Calculated properties

fluorite-type CoSi2 (space group Fm-3m), -2% uniaxial strain along [111] by DFT-r2SCAN -> ab-plane electron-phonon resistivity at 300 K 8.933 uOhm cm, c-axis ρe-ph at 300 K 8.853 uOhm cm, λ 0.391, electron mean free path (EMFP) at 300 K 11.11 nm; vs observed: unstrained CoSi2 (Fm-3m): resistivity 15 μΩ cm (single crystal, 298 K, high residual resistivity from defects); unstrained CoSi2 (fluorite, Fm-3m): resistivity 15 μΩ cm (298 K, approximate)
La3GeS2 (space group #164) by DFT-r2SCAN -> ab-plane electron-phonon resistivity at 300 K 53.71 uOhm cm, c-axis ρe-ph at 300 K 44.61 uOhm cm, λ 0.407, electron mean free path (EMFP) at 300 K 5.235 nm
CaMgAu2Si (space group I-4m2) by DFT-r2SCAN -> ab-plane electron-phonon resistivity at 300 K 28.52 uOhm cm, c-axis ρe-ph at 300 K 31.72 uOhm cm, λ 0.698, electron mean free path (EMFP) at 300 K 4.478 nm
TaRu2Al3 (space group P4mm) by DFT-r2SCAN -> ab-plane electron-phonon resistivity at 300 K 39.97 uOhm cm, c-axis ρe-ph at 300 K 124.3 uOhm cm, λ 0.422, electron mean free path (EMFP) at 300 K 4.973 nm
Sr2MgCu (space group P4mm) by DFT-r2SCAN (remark: doubtful) -> ab-plane electron-phonon resistivity at 300 K 26.39 uOhm cm, c-axis ρe-ph at 300 K 20.79 uOhm cm, λ 0.311, electron mean free path (EMFP) at 300 K 9.244 nm
WVN2 (space group #174) by DFT-r2SCAN -> ab-plane electron-phonon resistivity at 300 K 16.93 uOhm cm, c-axis ρe-ph at 300 K 12.93 uOhm cm, λ 0.462, electron mean free path (EMFP) at 300 K 5.775 nm
gamma-titanium monoaluminide (space group #123) by DFT-r2SCAN -> ab-plane electron-phonon resistivity at 300 K 14.15 uOhm cm, c-axis ρe-ph at 300 K 26.09 uOhm cm, λ 0.379, electron mean free path (EMFP) at 300 K 6.086 nm; vs observed: TiAl (phase not stated): resistivity 48.5 μΩ cm (fused sample)
SrCaCu2Si2 (space group P4mm), on the lattice of SrCaIr2Si2 by DFT-PBEsol -> ab-plane electron-phonon resistivity at 300 K 25.84 uOhm cm, c-axis ρe-ph at 300 K 79.28 uOhm cm, λ 0.448, electron mean free path (EMFP) at 300 K 5.292 nm
TiBC (space group P63/mmc), on the lattice of ScBC by DFT-PBEsol (remark: doubtful) -> ab-plane electron-phonon resistivity at 300 K 57.67 uOhm cm, c-axis ρe-ph at 300 K 55.22 uOhm cm, λ 2.160, electron mean free path (EMFP) at 300 K 1.345 nm
Al2B (space group #164) by DFT-PBEsol -> ab-plane electron-phonon resistivity at 300 K 4.436 uOhm cm, c-axis ρe-ph at 300 K 7.261 uOhm cm, λ 0.473, electron mean free path (EMFP) at 300 K 15.54 nm
RuNi (space group #156) by DFT-PBEsol -> ab-plane electron-phonon resistivity at 300 K 16.51 uOhm cm, c-axis ρe-ph at 300 K 30.83 uOhm cm, λ 0.534, electron mean free path (EMFP) at 300 K 3.256 nm
ZrTa2Ru (space group #99) by DFT-r2SCAN -> ab-plane electron-phonon resistivity at 300 K 14.63 uOhm cm, c-axis ρe-ph at 300 K 30.30 uOhm cm, λ 0.510, electron mean free path (EMFP) at 300 K 6.134 nm
LaGa6Zn (space group #123) by DFT-r2SCAN -> ab-plane electron-phonon resistivity at 300 K 12.30 uOhm cm, c-axis ρe-ph at 300 K 57.92 uOhm cm, λ 0.494, electron mean free path (EMFP) at 300 K 8.701 nm
CdAg3 (space group #187) by DFT-r2SCAN -> ab-plane electron-phonon resistivity at 300 K 4.101 uOhm cm, c-axis ρe-ph at 300 K 3.347 uOhm cm, λ 0.242, electron mean free path (EMFP) at 300 K 27.04 nm
Mo2RuAl9 (space group #149) by DFT-r2SCAN -> ab-plane electron-phonon resistivity at 300 K 58.04 uOhm cm, c-axis ρe-ph at 300 K 64.57 uOhm cm, λ 0.716, electron mean free path (EMFP) at 300 K 4.082 nm
HfZrMoCu (space group P4mm) by DFT-r2SCAN -> ab-plane electron-phonon resistivity at 300 K 29.31 uOhm cm, c-axis ρe-ph at 300 K 28.39 uOhm cm, λ 0.637, electron mean free path (EMFP) at 300 K 3.771 nm